[transition-state theory on rev-vdW-DF2//r2SCAN+rVV10] a-SiO2 slab with 4.1 surface OH per nm², MoO2Cl2 adsorbed on a full inhibitor layer of butyl(dimethylamino)dimethylsilane (bound by SiMe2(nBu)(NMe2) + H* → SiC6H15* + C2H7N; 2.1 per nm²), less one molecule per cell,, 1.45 nm² cell (remark: not checked against measurements; one patch of a glass that a learned potential made; the slab has a lower form; with estimated vibrations): common logarithm of k_des in s⁻¹ for the molecularly adsorbed species leaving intact at 250 °C = 12.6